First-principles data

formula	symmetry	system	theory	remark	result
SnNF	F-43m	-	GGA-PBEsol	doubtful	⟨dNN⟩ 2.264 Å
FeMo3N4	P2/m	[010] axis strained by +3%, remaining dimensions unchanged	GGA-PBE	-	⟨dNN⟩ 2.145 Å; distance from nitrogen to the closest atom in its first coordination shell 2.134 Å; longest N bond length in the first coordination shell 2.205 Å
SnSiTe	-	two-dimensional crystal	r²SCAN	-	⟨dNN⟩ 2.895 Å; geometric thickness (center to center of the outermost atoms) 7.858 Å; unit cell dimension a 3.734 Å; average of the 8 shortest interatomic distances from the Sn site 3.055 Å
Fe3NiN	Pm-3m	on the lattice of Fe3PdN	GGA-PBEsol	-	⟨dNN⟩ 2.057 Å; average of the 12 shortest interatomic distances from the Ni site 2.687 Å